DFT results

With HISS, we obtain for the Si_2Ge≡Ge• dangling bond with added Cl, near the SiO2/relaxed Si0.5Ge0.5(001) interface (0.5 angstroms inside the Si0.5Ge0.5 from interface 2) (remark: one site in one model; the site was built around H, so may be tight; a lower structure may be missing; not checked against measurements) a binding energy (positive if bound) relative to a free Cl atom (charge 0 before and after) of 3.30 eV, a binding energy (positive if bound) relative to a free Cl atom (Fermi level at the VBM of Si0.5Ge0.5) of 3.30 eV, a binding energy (positive if bound) relative to a free Cl atom (Fermi level at mid-gap of Si0.5Ge0.5) of 3.15 eV and a binding energy (positive if bound) relative to a free Cl atom (Fermi level at the CBM of Si0.5Ge0.5) of 2.56 eV. Calculations on a Si dangling bond (Si_3≡Si•) with added Cl near the HfSiO4/Si(001) interface (0.7 Å below the upper HfSiO4/Si(001) interface (interface 1), in the Si) with HISS (remark: one site in one model; the site was built around H, so may be tight; a lower structure may be missing; not checked against measurements) yield a binding energy (positive if bound) relative to a free Cl atom (charge 0 before and after) of 3.41 eV, a binding energy (positive if bound) relative to a free Cl atom (Fermi level at the VBM of Si) of 3.16 eV, a binding energy (positive if bound) relative to a free Cl atom (Fermi level at mid-gap of Si) of 3.41 eV and a binding energy (positive if bound) relative to a free Cl atom (Fermi level at the CBM of Si) of 3.29 eV.